DFT results

Task: estimate the DFT-r2SCAN result for hcp Ru(10-10) surface with a single C adatom per surface supercell (cut with its top layer 0.78 Å above the next, 92 Å² surface cell).
Answer: average Ru-C bonding distance, added atoms to substrate atoms 2.04 Å